DFT (r2SCAN) predicts that the orthorhombic Ni₂Mo (001) surface (space group Cmcm) (10.4 Å thin film) has a workfunction of 5.00 eV.

DFT (r2SCAN) gives Sb at the Ge position in orthorhombic CdRb₂Ge (space group Cmcm) (on 1 of 8 sublattice sites) (remark: doubtful) a ΔE_sub of -0.92 eV.

DFT (r2SCAN) gives monoclinic ordered Ta₀.₅Nb₂.₅Te₄ (space group Pm) a DOS within ~0.4 eV of EF of 0.409 states/eV per atom and a mixing energy relative to Nb₃Te₄ and Ta₃Te₄ in the P63/m structure of -0.929 meV/atom.

SOGGA gives the (100) surface of Co3Ag2Al (space group C2/m) (16.2 Å film) (remark: doubtful: the cells may differ in a second way, such as a distortion that only some of them made, so their differences needn't come from the stated change) a magnetic moment of 0.77 μB/atom.

B3LYP predicts that orthorhombic ScLa₃H₄I₈ (space group Imm2) (remark: doubtful: it includes the strain energy of another functional's geometry) has a mixing energy relative to LaHI₂ and ScHI₂ in the P63/mmc structure of 24.11 meV/atom.

r2SCAN+SOC predicts that the (010) surface of Mo2Si3C5 (space group Imm2) (22.9 Å film) (remark: doubtful: it includes the strain energy of another functional's geometry) has a surface energy per unit area of 1.61 J/m2.

WC predicts that monoclinic Zn₂CaCs₂Se₂S₂ (space group C2/m) has a mean atomic volume of 27.1 Å³/atom.

r2SCAN+D3(BJ) predicts that Hg at the B position (next to 2 As and 2 Sb) in orthorhombic B₅P₂As₂Sb (space group Imm2) (on 1 of 25 sublattice sites) has a total spin magnetic moment of the cell of 0.950 μB and a maximum local spin moment of 0.072 μB.

r2SCAN-L predicts that monoclinic RhTi₂S₄ (space group C2/m) (remark: doubtful: it includes the strain energy of another functional's geometry) has a formation energy from the elements of -1.29 eV atom⁻¹.

DFT (r2SCAN) predicts that Cl at the O position (site 1 of 3) in monoclinic TaGaBaO₅ (space group C2/c) (on 1 of 20 sublattice sites) has a calculated largest Eg near the Fermi energy of 3.950 eV and a calculated highest occupied to lowest unoccupied eigenvalue gap of 0.000 eV.

mBEEF predicts that tetragonal Al₃CoRu₂ (space group I4/mmm) has a DOS within ~0.4 eV of EF of 0.561 states/eV per atom.

DFT-PBEsol gives Al substituting for Fe (site 1 of 2) in Cs6Fe2O5 (space group Cm) (1 in 4) a total spin magnetic moment of the cell of 3 μB and a maximum local spin moment of 3.048 μB.

optB88-vdW predicts that Sr at the Rb position in tetragonal CuRbC₂ (space group P4₂/mmc) (on 1 of 8 sublattice sites) has a calculated largest Eg near the Fermi energy of 1.771 eV and a calculated highest occupied to lowest unoccupied eigenvalue gap of 0.000 eV.

SCAN+rVV10 predicts that Ge at the P position in tetragonal ordered ZnSn₀.₅Si₀.₅P₂ (space group I4̄) (on 1 of 16 sublattice sites) (remark: doubtful: it includes the strain energy of another functional's geometry) has a ΔE_sub of 1.52 eV.

HISS gives Sn at the Ti position in a sheet of ordered Hf₀.₂₅Zr₀.₂₅Ti₀.₅S₂ (on 1 of 6 sublattice sites) a CBM depth below vacuum of 5.53 eV.

MACE-MPA-0 (machine-learned potential) gives triclinic Au₃Ag₅O₈ (space group P1̄) a transverse acoustic velocity vT in polycrystalline form of 1.478 km/s and a ΘD (elastic) of 196.8 K.

DFT (r2SCAN) gives Sn at the Sc position (4-fold site) in monoclinic ordered Sc₁.₅Al₁.₅NO₃ (space group C2/m) (on 1 of 6 sublattice sites) a unit cell dimension a of 10.22 Å, a lattice constant b of 5.942 Å, a c lattice constant of 6.012 Å, a doped-site bond distance d_avg, averaged over the 4 nearest neighbours of 2.091 Å and a volumetric strain based on volume per atom of 1.171 %.

DFT-PBEsol gives a neutral W monovacancy (next to 7 Nb and 1 W) in orthorhombic W₃Nb₁₃ (space group Amm2) (supercell size: 32 atoms) a DOS within ~0.4 eV of EF of 1.132 states/eV per atom.

hybrid DFT (HSE06) gives a neutral Zn vacancy (site 1 of 5) in Sr2Zn7In (space group P-4m2) (30-atom cell) a DOS within ~0.4 eV of EF of 0.412 states/eV per atom.

MS-B86bl gives La2ScAg (space group P4mm) a DOS within ~0.2 eV of EF of 1.386 states/eV per atom and an average Fermi velocity of 2.757 10⁵ m/s.

SG4 gives the (100) surface of Y4SiGeS2 (space group I-4m2) (14.1 Å film) a workfunction of 3.62 eV.

HSE12 predicts that a 2D sheet of monoclinic NbSe₂I₂ (space group C2/m) (number of layers: 1) has an ionisation energy of 5.99 eV.

r2SCAN+rVV10+SOC predicts that As at the P position in skutterudite iridium triphosphide (space group Im3̄) (on 1 of 24 sublattice sites) has a ΔE_sub of 0.50 eV.

hybrid DFT (HSE06) predicts that the hexagonal ScFrSe₂ (112̄0) surface (space group P6₃/mmc) (8.0 Å thin film) has a CBM depth below vacuum of 1.70 eV.